Simulation summary

amorphous InGaZnO4 cooled from the melt at 3 K/ps, In atom (bonded to 6 O; 3.12 Å from the defect) at interstitial H (charge +1; as a hydroxyl; nearest metals Ga at 2.5 Å, Ga at 2.5 Å, In at 2.7 Å, In at 2.7 Å and In at 3.0 Å) by DFT (r2SCAN) (remark: such values missed their lab check, which had only other elements; a learned potential made the glass) → quadrupole coupling C_Q of ¹¹⁵In 280 MHz, field-gradient asymmetry η 0.23